- Sr3Pd2Sn7 in Cmmm: DFT-r2SCAN unscreened plasma energy of free electrons 4.45 eV, least unscreened plasma energy over polarisations 2.80 eV, lowest plasmon 12.10 eV, plasmonic quality −ε1/ε2 at 633 nm 0.36, sunlight absorbed by an opaque piece 37 %, daylight through a 10 nm film 30 %
- Sr2AgAl3Ge4 in P-4m2: DFT-r2SCAN unscreened plasma energy of free electrons 4.54 eV, least unscreened plasma energy over polarisations 1.45 eV, lowest plasmon 13.52 eV, sunlight absorbed by an opaque piece 43 %, daylight through a 10 nm film 20 %, width of hyperbolic range 0.65 eV
- Mn6Ga2CN in Fm-3m: DFT-r2SCAN unscreened plasma energy of free electrons 1.72 eV, lowest plasmon 15.52 eV, sunlight absorbed by an opaque piece 47 %, daylight through a 10 nm film 20 %, mean interband ε2 from 800 to 2500 nm 30
- CrMnFe in P3m1: DFT-r2SCAN unscreened plasma energy of free electrons 4.43 eV, least unscreened plasma energy over polarisations 3.87 eV, lowest plasmon 12.02 eV, sunlight absorbed by an opaque piece 40 %, daylight through a 10 nm film 17 %, width of hyperbolic range 0.00 eV
- ScPd6Al5 in Cmmm: DFT-r2SCAN unscreened plasma energy of free electrons 5.59 eV, least unscreened plasma energy over polarisations 5.19 eV, lowest plasmon 16.69 eV, plasmonic quality −ε1/ε2 at 633 nm 0.29, sunlight absorbed by an opaque piece 36 %, daylight through a 10 nm film 35 %
- Ti5VC4 in C2/m: DFT-r2SCAN unscreened plasma energy of free electrons 2.59 eV, least unscreened plasma energy over polarisations 2.20 eV, lowest plasmon 12.65 eV, plasmonic quality −ε1/ε2 at 633 nm 0.09, sunlight absorbed by an opaque piece 46 %, daylight through a 10 nm film 30 %
- Mg3Au5 in Cmmm: DFT-r2SCAN unscreened plasma energy of free electrons 7.05 eV, least unscreened plasma energy over polarisations 6.60 eV, plasmonic quality −ε1/ε2 at 633 nm 1.5, sunlight absorbed by an opaque piece 20 %, daylight through a 10 nm film 27 %, width of hyperbolic range 0.00 eV
- ordered YIn0.75Al0.25 in P4/mmm: DFT-r2SCAN unscreened plasma energy of free electrons 3.49 eV, least unscreened plasma energy over polarisations 2.87 eV, lowest plasmon 12.68 eV, plasmonic quality −ε1/ε2 at 633 nm 0.13, sunlight absorbed by an opaque piece 40 %, daylight through a 10 nm film 18 %
- Mg7Ag in I4/mmm: DFT-r2SCAN unscreened plasma energy of free electrons 7.68 eV, lowest plasmon 10.49 eV, plasmonic quality −ε1/ε2 at 633 nm 3.2, sunlight absorbed by an opaque piece 11 %, daylight through a 10 nm film 25 %, width of hyperbolic range 0.00 eV
- TiPt2Au in Pmmn: DFT-r2SCAN unscreened plasma energy of free electrons 4.39 eV, least unscreened plasma energy over polarisations 3.05 eV, lowest plasmon 11.61 eV, sunlight absorbed by an opaque piece 42 %, daylight through a 10 nm film 16 %, width of hyperbolic range 0.00 eV
- Ti3Rh2Au3 in P-62m: DFT-r2SCAN unscreened plasma energy of free electrons 2.74 eV, least unscreened plasma energy over polarisations 2.63 eV, lowest plasmon 11.03 eV, sunlight absorbed by an opaque piece 42 %, daylight through a 10 nm film 21 %, width of hyperbolic range 0.00 eV
- VRh2Al3 in P4/mmm: DFT-r2SCAN unscreened plasma energy of free electrons 3.13 eV, least unscreened plasma energy over polarisations 2.44 eV, lowest plasmon 19.41 eV, sunlight absorbed by an opaque piece 48 %, daylight through a 10 nm film 24 %, width of hyperbolic range 0.00 eV
- Eu4N2HBr in R-3m: DFT-r2SCAN unscreened plasma energy of free electrons 0.96 eV, least unscreened plasma energy over polarisations 0.39 eV, lowest plasmon 11.96 eV, sunlight absorbed by an opaque piece 76 %, daylight through a 10 nm film 77 %, width of hyperbolic range 0.00 eV
- CaZn3 in Pnma: DFT-r2SCAN unscreened plasma energy of free electrons 4.63 eV, least unscreened plasma energy over polarisations 4.26 eV, lowest plasmon 11.42 eV, plasmonic quality −ε1/ε2 at 633 nm 0.49, sunlight absorbed by an opaque piece 31 %, daylight through a 10 nm film 25 %
- Pt2RhAl in Fmmm: DFT-r2SCAN unscreened plasma energy of free electrons 3.64 eV, least unscreened plasma energy over polarisations 3.40 eV, lowest plasmon 18.67 eV, sunlight absorbed by an opaque piece 36 %, daylight through a 10 nm film 15 %, width of hyperbolic range 0.00 eV
- Ag3ZnGa6 in P-3m1: DFT-r2SCAN unscreened plasma energy of free electrons 7.42 eV, least unscreened plasma energy over polarisations 5.77 eV, lowest plasmon 12.28 eV, plasmonic quality −ε1/ε2 at 633 nm 1.3, sunlight absorbed by an opaque piece 17 %, daylight through a 10 nm film 13 %
- BaPt6Ga12 in R-3m: DFT-r2SCAN unscreened plasma energy of free electrons 2.09 eV, least unscreened plasma energy over polarisations 1.95 eV, lowest plasmon 14.04 eV, plasmonic quality −ε1/ε2 at 633 nm 0.00, sunlight absorbed by an opaque piece 40 %, daylight through a 10 nm film 17 %
- ScMgIn in P3m1: DFT-r2SCAN unscreened plasma energy of free electrons 3.22 eV, lowest plasmon 12.32 eV, sunlight absorbed by an opaque piece 42 %, daylight through a 10 nm film 21 %, width of hyperbolic range 0.00 eV, mean interband ε2 from 800 to 2500 nm 39
- Y2PdAl in P4/mmm: DFT-r2SCAN unscreened plasma energy of free electrons 4.27 eV, least unscreened plasma energy over polarisations 4.15 eV, lowest plasmon 12.33 eV, plasmonic quality −ε1/ε2 at 633 nm 0.05, sunlight absorbed by an opaque piece 46 %, daylight through a 10 nm film 36 %
- RuCu2Zn5 in I4/mmm: DFT-r2SCAN unscreened plasma energy of free electrons 5.21 eV, least unscreened plasma energy over polarisations 4.06 eV, lowest plasmon 14.86 eV, plasmonic quality −ε1/ε2 at 633 nm 0.07, sunlight absorbed by an opaque piece 39 %, daylight through a 10 nm film 26 %
- La2Pd2Al3 in C2/m: DFT-r2SCAN unscreened plasma energy of free electrons 3.80 eV, least unscreened plasma energy over polarisations 3.26 eV, lowest plasmon 12.85 eV, plasmonic quality −ε1/ε2 at 633 nm 0.19, sunlight absorbed by an opaque piece 39 %, daylight through a 10 nm film 27 %
- Ba2PdPt3Zn4 in P-4m2: DFT-r2SCAN unscreened plasma energy of free electrons 3.38 eV, least unscreened plasma energy over polarisations 2.32 eV, lowest plasmon 20.14 eV, plasmonic quality −ε1/ε2 at 633 nm 0.45, sunlight absorbed by an opaque piece 41 %, daylight through a 10 nm film 34 %
- LaSbSe in Imm2: r2SCAN+rVV10 unscreened plasma energy of free electrons 1.91 eV, least unscreened plasma energy over polarisations 0.16 eV, lowest plasmon 14.16 eV, sunlight absorbed by an opaque piece 50 %, daylight through a 10 nm film 58 %, width of hyperbolic range 1.37 eV
- Mg5Bi in Pmmn: DFT-r2SCAN unscreened plasma energy of free electrons 5.41 eV, least unscreened plasma energy over polarisations 4.97 eV, lowest plasmon 11.75 eV, plasmonic quality −ε1/ε2 at 633 nm 1.1, sunlight absorbed by an opaque piece 20 %, daylight through a 10 nm film 19 %
- La4TeSeS2 in P2/m: r2SCAN+rVV10 unscreened plasma energy of free electrons 2.67 eV, least unscreened plasma energy over polarisations 1.65 eV, lowest plasmon 11.29 eV, plasmonic quality −ε1/ε2 at 633 nm 0.76, sunlight absorbed by an opaque piece 48 %, daylight through a 10 nm film 75 %
- Sr2SnGe2 in P4/mbm: DFT-r2SCAN unscreened plasma energy of free electrons 3.69 eV, least unscreened plasma energy over polarisations 2.99 eV, lowest plasmon 12.21 eV, plasmonic quality −ε1/ε2 at 633 nm 0.02, sunlight absorbed by an opaque piece 47 %, daylight through a 10 nm film 23 %
- YRu6As4 in P-6m2: DFT-r2SCAN unscreened plasma energy of free electrons 2.89 eV, least unscreened plasma energy over polarisations 2.25 eV, lowest plasmon 21.99 eV, sunlight absorbed by an opaque piece 45 %, daylight through a 10 nm film 20 %, width of hyperbolic range 0.00 eV
- Ni3Pt4B2 in C2/m: DFT-r2SCAN unscreened plasma energy of free electrons 4.60 eV, least unscreened plasma energy over polarisations 4.03 eV, lowest plasmon 23.84 eV, plasmonic quality −ε1/ε2 at 633 nm 0.46, sunlight absorbed by an opaque piece 34 %, daylight through a 10 nm film 24 %
- Y2Ru2Ge in C2/c: DFT-r2SCAN unscreened plasma energy of free electrons 1.74 eV, least unscreened plasma energy over polarisations 1.42 eV, lowest plasmon 13.91 eV, sunlight absorbed by an opaque piece 44 %, daylight through a 10 nm film 20 %, width of hyperbolic range 0.00 eV
- MoPd9Cu2 in P4/mmm: DFT-r2SCAN unscreened plasma energy of free electrons 3.61 eV, least unscreened plasma energy over polarisations 3.26 eV, lowest plasmon 8.21 eV, plasmonic quality −ε1/ε2 at 633 nm 0.46, sunlight absorbed by an opaque piece 30 %, daylight through a 10 nm film 17 %
- Ca5Ni3 in I4/mcm: DFT-r2SCAN unscreened plasma energy of free electrons 2.06 eV, least unscreened plasma energy over polarisations 1.94 eV, lowest plasmon 8.56 eV, plasmonic quality −ε1/ε2 at 633 nm 0.41, sunlight absorbed by an opaque piece 40 %, daylight through a 10 nm film 32 %
- RuN2 in Pnnm: DFT-r2SCAN unscreened plasma energy of free electrons 4.02 eV, least unscreened plasma energy over polarisations 3.34 eV, plasmonic quality −ε1/ε2 at 633 nm 0.08, sunlight absorbed by an opaque piece 44 %, daylight through a 10 nm film 23 %, width of hyperbolic range 0.00 eV